Ge2CrWTe6, sheet by DFT-PBEsol (remark: doubtful: the cell and its end members may not have kept one structure) -> ΔE_mix vs. isostructural 2D GeCrTe3 and 2D GeWTe3 14.95 meV per atom